Sn₃InNb₁₀Ta₂ (Pmmm, No. 47)
functional: r²SCAN
quadrupole coupling size (In): 14.9 MHz
highest NQR line (In): 2.48 MHz

GaZnIrSr (R3m, No. 160)
functional: r²SCAN
resistivity times mean free path along worst axis: 41.7 ×10⁻¹⁶ Ω m²

AgPtLa₂ (P4/mmm, No. 123)
functional: r²SCAN
nearest neighbours (La–Pt): 3.15 Å
nearest neighbours (La–Ag): 3.32 Å

InMg₂SbN₄ (Pmn2₁, No. 31)
functional: r²SCAN
electron density of states mass: 0.17 m_e
effective density of conduction states at 300 K: 1.8e+18 per cm³
distance to the next conduction band: 2.15 eV
hole mass: 1.5 m_e
hole density of states mass: 2.1 m_e
effective density of valence states at 300 K: 7.7e+19 per cm³

ZnMg₂Ca₂ (R-3m, No. 166)
functional: r²SCAN
unscreened plasma energy of free electrons: 4.95 eV
least unscreened plasma energy over polarisations: 4.15 eV
lowest plasmon: 9.85 eV
plasmonic quality −ε1/ε2 at 633 nm: 1.2
sunlight absorbed by an opaque piece: 25 %
daylight through a 10 nm film: 39 %

TaMnSe₄ (C2/m, No. 12)
functional: r²SCAN+rVV10
sizes of spin moments (with spin-orbit coupling, Mn): 3.72 μB
sizes of spin moments (with spin-orbit coupling, Ta): 0.19 μB
net spin moment (with spin-orbit coupling): 3.88 μB per formula unit

alpha-CoSO₄
functional: r²SCAN+U
electron density of states mass: 42 m_e
effective density of conduction states at 300 K: 6.9e+21 per cm³
distance to the next conduction band of its spin: 0.00 eV
hole mass: 5.9 m_e
hole density of states mass: 6.2 m_e
effective density of valence states at 300 K: 3.8e+20 per cm³

VS₄At (P-1, No. 2)
functional: r²SCAN+rVV10
volume: 26 Å³ per atom

Ga₅CuIr₆ (Cmmm, No. 65)
functional: r²SCAN
calculated band gap: 0.0 eV

In₂ZnCsBr₅ (I4/mcm, No. 140)
functional: r²SCAN+rVV10
electrons per atom (filled shells, In 5p): 0.8
electrons per atom (filled shells, Br 4p): 5.5
band centre from the valence band top (filled shells, Br 4p): -2.36 eV

ScRhAs (Pnma)
functional: r²SCAN
electrons per atom (filled shells, Sc 3d): 1.9
band centre from the Fermi level (filled shells, Sc 3d): -2.40 eV
electrons per atom (filled shells, Rh 4d): 8.3
band centre from the Fermi level (filled shells, Rh 4d): -2.86 eV
electrons per atom (filled shells, As 4s): 1.5
band centre from the Fermi level (filled shells, As 4s): -12.20 eV

Be₂Ag₂NaF₇ (R32, No. 155)
functional: r²SCAN shifted to the HSE06 gap
refractive index at long wavelengths: 1.53
electronic permittivity: 2.33
refractive index at 589 nm: 1.54
birefringence at long wavelengths: 0.030
birefringence at 589 nm: 0.032
Abbe number: 51